Computed values

1. InGaZnO4 in P2/m, W on In's site next to a vacancy of Zn, with its cations ordered, on the In site with 6 O neighbours at a mean 2.19 Å, net spin 0 μB at charge +1 and 1 μB at charge 0: HSE06 transition level above valence band (+1/0) 2.77 eV, transition level below conduction band (+1/0) 0.25 eV
2. Ga7AlAs8 in F-43m, Zr on Ga's site, an ordered alloy, on the 24g site with 4 As neighbours at a mean 2.46 Å: r²SCAN with HSE06 band edges (remark: spin-orbit coupling matters here, and is left out; less sure for a partly filled d or f shell; this method missed its lab check) transition level above valence band (+1/0) 1.09 eV, transition level below conduction band (+1/0) 0.39 eV